Computed values

Calculations on alpha-quartz SiO2 in P3121 with non-SCC DFTB (tight binding) yield a total energy with respect to the P6222 structure of -3.51 meV/atom.